Simulation summary

Sn2PtS3Se3 in #156; r2SCAN+D3(BJ); E_f -0.5 eV/atom
AgCoP in #216, at the lattice parameters of RhCoP; DFT (PBEsol); near-Fermi-level density of states (DOS, window half-width ≈ 0.2 eV) 0.823 states/eV per atom; ⟨vF⟩ 4.362 10⁵ m/s; maximum local spin moment 0.000 Bohr magnetons